Calculated properties

compound, symmetry, case, method, remark, result
VTa₂NbO₈, "Cmm2, no. 35", -, DFT (LDA), -, net magnetic moment μ 0.25 Bohr magnetons per atom
Ga2B3P5, Imm2, "+2.4% uniaxial strain along [001], other dimensions held", DFT (PBE), doubtful: the gap is so narrow that the bands may be inverted, conduction-band effective mass 0.33 m₀